First-principles data

- C3 Na3 O9 Y1 (Ama2, No. 40): DFT-HSE06 formation energy -2.07 eV/atom
- WSeS (tungsten sulfide selenide) (R3m, No. 160): rev-vdW-DF2 formation energy -0.71 eV/atom
- NaMnPO4 (sodium manganese orthophosphate) (R-3, No. 148): r2SCAN+U formation energy -2.44 eV/atom
- B7 H3 O9 (R3, No. 146): DFT-PBE formation energy -1.86 eV/atom
- H4 Hf1 Ni3 (Pmn21, No. 31): DFT-r2SCAN formation energy -0.25 eV/atom
- Ag2 Cs1 Te2 Tl1 (P-3m1, No. 164): r2SCAN+rVV10 formation energy -0.50 eV/atom
- Cs4AgI3 (Pm-3m): r2SCAN+rVV10 formation energy -1.26 eV/atom
- F3 Fe1 H1 K1 O1 (Pnma, No. 62): DFT-r2SCAN formation energy -2.31 eV/atom
- Cl1 F2 Fe1 (Cc, No. 9): r2SCAN+U formation energy -2.04 eV/atom
- CrF3 (chromic fluoride) (R-3c, No. 167): r2SCAN+rVV10 formation energy -3.13 eV/atom [measured: formation enthalpy = -1173 kJ/mol (298 K)]
- Fe1 La2 Mg1 O6 (P21/c, No. 14): DFT-PBE formation energy -2.64 eV/atom
- KAlTe2 (C2/c): r2SCAN+rVV10 formation energy -0.92 eV/atom
- Bi2O3 (bismuth sesquioxide) (C2/m, No. 12): r2SCAN+rVV10 formation energy -1.25 eV/atom [measured: Bi2O3 (monoclinic, P21/c): formation enthalpy = -574 kJ/mol (298 K)]
- KMgI3 (P63/mmc): r2SCAN+rVV10 formation energy -1.35 eV/atom
- H1 O1 V1 (P4/mmm, No. 123): DFT-r2SCAN formation energy -1.15 eV/atom
- B2 Fe1 V1 (Amm2, No. 38): DFT-r2SCAN formation energy -0.56 eV/atom
- K3Mn2Cl7 (I4/mmm): r2SCAN+U+rVV10 formation energy -1.95 eV/atom
- Ag1 As2 Na5 (Pmmn, No. 59): DFT-r2SCAN formation energy -0.47 eV/atom
- Mn1 Ni1 O4 V1 (Imma, No. 74): DFT-r2SCAN formation energy -2.04 eV/atom
- As2 Sn1 (Pa-3, No. 205): DFT-r2SCAN formation energy -0.02 eV/atom
- Cu2 Mg5 Nd1 (Cmcm, No. 63): DFT-r2SCAN formation energy -0.06 eV/atom
- Bi2 K1 Na5 (R3m, No. 160): r2SCAN+rVV10 formation energy -0.48 eV/atom
- Na1 Te2 Tl1 (I-42d, No. 122): DFT-PBE formation energy -0.40 eV/atom
- Li2 Mg1 S2 (Pmn21, No. 31): DFT-HSE06 formation energy -1.49 eV/atom